trigonal LaLuO₃ (lanthanum lutetium oxide) (P3m1, trigonal) | MACE-MPA-0 (machine-learned potential) | C11: 169.3 GPa | C12: 150.2 GPa | C13: 74.79 GPa | C33: 147.1 GPa | C44: 49.57 GPa
cuprite-type Ag₂O | DFT (LDA) | C11: 104.2 GPa | C12: 103.4 GPa | C44: -4.65 GPa
cubic IrCu₃ intermetallic (Fm3̄m, cubic) | PET-OMat-S (machine-learned potential) (remark: doubtful: the cell is unstable against strain in DFT) | C11: 169.8 GPa | C12: 184.4 GPa | C44: 100.3 GPa
cubic TaGe (tantalum germanide) (F4̄3m, cubic) | DFT (r2SCAN) (remark: doubtful: the cell is unstable against strain in DFT) | C11: 113.2 GPa | C12: 92.81 GPa | C44: -7.47 GPa
bcc Co | DFT (PBE) (remark: doubtful: the cell is unstable against strain in DFT) | C11: 184.6 GPa | C12: 215.7 GPa | C44: 133.8 GPa
cubic TiRh intermetallic (Pm3̄m, cubic), fixed TiCo cell | PET-OMat-S (machine-learned potential) | C11: 243.4 GPa | C12: 335.6 GPa | C44: 87.19 GPa
cubic Pt₂ReGa intermetallic (Fm3̄m, cubic) | SevenNet-0 (machine-learned potential) (remark: doubtful: the cell is unstable against strain in DFT) | C11: 165.6 GPa | C12: 242.8 GPa | C44: -198.0 GPa
tetragonal ThZn₄C₄ (thorium zinc carbide) (I4/m, tetragonal) | PET-OMat-S (machine-learned potential) (remark: doubtful: the cell is unstable against strain in DFT) | C11: 173.8 GPa | C12: 113.7 GPa | C13: 73.12 GPa | C33: 269.2 GPa | C44: 25.56 GPa
PtNiSi (F-43m) | DFT (PBE) (remark: doubtful: the cell is unstable against strain in DFT) | C11: 174.4 GPa | C12: 171.5 GPa | C44: -30.23 GPa
NbCu (P-6m2) | SevenNet-0 (machine-learned potential) | C11: 120.0 GPa | C12: 156.8 GPa | C13: 114.9 GPa | C33: 317.4 GPa | C44: 32.05 GPa
tetragonal HfGeO₄ (P4̄m2, tetragonal) | DFT (PBE) (remark: doubtful: the cell is unstable against strain in DFT) | C11: 238.9 GPa | C12: 259.6 GPa | C13: 72.78 GPa | C33: 179.0 GPa | C44: -665.4 GPa
tetragonal ZnSnO₂ (zinc tin oxide) (P4mm, tetragonal) | MACE-MPA-0+D3(BJ) (machine-learned potential) (remark: doubtful: the cell is unstable against strain in DFT) | C11: 101.2 GPa | C12: 63.92 GPa | C13: 6.49 GPa | C33: 17.64 GPa | C44: -1.97 GPa